Computed values

We ran DFT-PBEsol on Ru₆YP₄ (space group P6̄m2, no. 187) and found that its enthalpy of formation is -0.83 eV per atom.